DFT results

Compound; Space group; Method; Volume per atom [Å³ per atom]
Li2InI3; C2/m; r2SCAN+rVV10; 35.2
Ba6 Bi1 P3; P2_1/m, #11; r2SCAN+rVV10; 40.1
C10H14Cl4; P2_1, #4; r2SCAN+rVV10; 10.4
Re1 Tc1; P-6m2, #187; r2SCAN meta-GGA; 14.5